{"formula": "orthorhombic Zr3S4", "sg": "Cmmm, #65", "xc": "GFN1-xTB (tight binding)", "mean atomic volume [Å³/atom]": 21.7}
{"formula": "hexagonal CuY3S3TeSe", "sg": "P-6, #174", "xc": "rSCAN", "calculated smallest direct gap [eV]": 1.860}
{"formula": "orthorhombic Li3Mg3Ag2", "sg": "Amm2, #38", "xc": "r²SCAN", "remark": "doubtful: it includes the strain energy of another functional's geometry", "enthalpy of formation [eV atom⁻¹]": -0.14}
{"formula": "trigonal Al3B3N4P2", "sg": "P3m1, #156", "xc": "rev-vdW-DF2", "mean atomic volume [Å³/atom]": 13.3}